HSE06 gives RbLiGeF6 in P312 a calculated band gap of 8.71 eV.
r2SCAN+rVV10 predicts that RbAgPuSe2S in P21/m has a net moment of 0.00 μB per atom.